First-principles data

| compound | space group | system | functional | remark | me* [m_0] |
|---|---|---|---|---|---|
| C₉H₅N | P1̄, triclinic | at a pressure of 0.5 GPa | rVV10 | doubtful: the cell isn't fully relaxed | 2.05 |
| Sb₂S₃ (antimony(III) sulfide) | R3̄c, rhombohedral | - | LDA | - | 0.33 |